single Os atom adsorbed on clean orthorhombic NiSi(010) (Pnma axes, b shortest) by RPBE (remark: the same calculation in r2SCAN+rVV10 missed its lab check on barriers; probably depends on the cell's size; the thin slab distorts; the surface is metastable, as it has a lower form) -> Ed (hopping, second easiest direction) 2.308 eV
lone Mg ad-atom directly on GaAs(110), with no layer in between by HSE06//r2SCAN+rVV10 (remark: the same calculation in r2SCAN+rVV10 missed its lab check on barriers) -> Ed (hopping, second easiest direction) 1.315 eV